First-principles data

| crystal | space group | system | theory | remark | result |
|---|---|---|---|---|---|
| ZrLi | P4/nmm | - | DFT-PBEsol | - | electronic DOS in a window of about ±0.4 eV centered on the Fermi energy 0.814 states/eV per atom |
| pyrite-type NiAs2 | Pa-3 | - | DFT-PBE | - | electronic DOS in a window of about ±0.4 eV centered on the Fermi energy 0.306 states/eV per atom |
| Al<sub>2</sub>Ga<sub>4</sub>As<sub>3</sub>I<sub>3</sub> | Cm | - | rVV10 | - | electronic DOS in a window of about ±0.4 eV centered on the Fermi energy 0.181 states/eV per atom |
| ordered Hf<sub>0.5</sub>Zr<sub>0.5</sub>Mo<sub>1.5</sub>W<sub>0.5</sub> | R3m | - | DFT-PBE | - | electronic DOS in a window of about ±0.4 eV centered on the Fermi energy 0.576 states/eV per atom; mixing enthalpy with respect to F-43m HfZrW<sub>4</sub> and F-43m HfZrMo<sub>4</sub> 2.050 meV/atom |
| Y<sub>2</sub>Tl<sub>5</sub>In | I4/mmm | - | DFT (LDA) | - | electronic DOS in a window of about ±0.4 eV centered on the Fermi energy 0.519 states/eV per atom |
| NbWSSe<sub>3</sub> | P3m1 | neutral Se antisite on the S site (SeS), 24-atom cell | r2SCAN+D3(BJ) | - | electronic DOS in a window of about ±0.4 eV centered on the Fermi energy 0.335 states/eV per atom |
| Si<sub>5</sub>C | C2/m | - | DFT-PBEsol | - | electronic DOS in a window of about ±0.4 eV centered on the Fermi energy 0.116 states/eV per atom |
| cubic vanadium monocarbide | - | neutral C vacancy defect (Va<sub>C</sub>), 32-atom cell | DFT-PBE | - | electronic DOS in a window of about ±0.4 eV centered on the Fermi energy 0.520 states/eV per atom |
| Ti4C3N | R-3m | B substituting for N, 1 in 4 | DFT-PBEsol | - | electronic DOS in a window of about ±0.4 eV centered on the Fermi energy 0.188 states/eV per atom |
| ordered Hf<sub>0.5</sub>Ti<sub>0.5</sub>Si<sub>2</sub> | C2/m | - | DFT (r2SCAN) | - | electronic DOS in a window of about ±0.4 eV centered on the Fermi energy 0.242 states/eV per atom |
| CaInSb | R3m | - | SCAN | doubtful | electronic DOS in a window of about ±0.4 eV centered on the Fermi energy 0.124 states/eV per atom |
| rock-salt titanium mononitride | - | substitutional Bi impurity at the Ti site (BiTi), 1 in 16 | DFT-PBEsol | - | electronic DOS in a window of about ±0.4 eV centered on the Fermi energy 0.379 states/eV per atom |
| Sn<sub>2</sub>CGe | Cm | substitutional Ga impurity at the Sn site (GaSn) (next to 1 C), 1 in 18 | RPBE | - | electronic DOS in a window of about ±0.4 eV centered on the Fermi energy 0.117 states/eV per atom |
| CoNiAl2 | P2/m | - | DFT (r2SCAN) | - | electronic DOS in a window of about ±0.4 eV centered on the Fermi energy 0.539 states/eV per atom; near-E<sub>F</sub> spin polarization -32.40 %; largest atomic spin magnetic moment 1.068 μ_B |
| PtPdSi<sub>2</sub> | P2<sub>1</sub>/m | neutral Si vacancy defect (VSi) (site 1 of 2), 32-atom cell | rev-vdW-DF2 | - | electronic DOS in a window of about ±0.4 eV centered on the Fermi energy 0.245 states/eV per atom |
| BaAlSi | P-6m2 | - | DFT (LDA) | - | electronic DOS in a window of about ±0.4 eV centered on the Fermi energy 0.564 states/eV per atom |
| HfZrFe4 | P-6m2 | - | DFT-PBEsol | - | electronic DOS in a window of about ±0.4 eV centered on the Fermi energy 0.990 states/eV per atom; near-E<sub>F</sub> spin polarization -8.05 %; largest atomic spin magnetic moment 1.681 μ_B |
| C15 ZrFe2 | Fd-3m | neutral Fe-on-Zr antisite, 24-atom cell | DFT-PBE | - | electronic DOS in a window of about ±0.4 eV centered on the Fermi energy 0.892 states/eV per atom; near-E<sub>F</sub> spin polarization -17.44 %; total spin moment per cell 29.3 μ_B; largest atomic spin magnetic moment 2.822 μ_B |
| ordered PtNiGe<sub>0.75</sub>Si<sub>1.25</sub> | Pm | - | DFT (r2SCAN) | - | electronic DOS in a window of about ±0.4 eV centered on the Fermi energy 0.277 states/eV per atom |
| Rh<sub>2</sub>CdPb<sub>2</sub>Ge | Fmm2 | - | DFT-PBE | - | electronic DOS in a window of about ±0.4 eV centered on the Fermi energy 0.539 states/eV per atom |
| NaCl-type protactinium nitride | - | substitutional Ta impurity at the Pa site (TaPa), 1 in 27 | DFT (r2SCAN) | - | electronic DOS in a window of about ±0.4 eV centered on the Fermi energy 0.653 states/eV per atom |
| NbNiSi | F-43m | - | DFT-PBE | doubtful | electronic DOS in a window of about ±0.4 eV centered on the Fermi energy 0.836 states/eV per atom |
| GaAlNAs | P3m1 | - | DFT-PBE | - | electronic DOS in a window of about ±0.4 eV centered on the Fermi energy 0.139 states/eV per atom |
| Pd2GeSi | Pmn21 | - | DFT-PBEsol | - | electronic DOS in a window of about ±0.4 eV centered on the Fermi energy 0.267 states/eV per atom |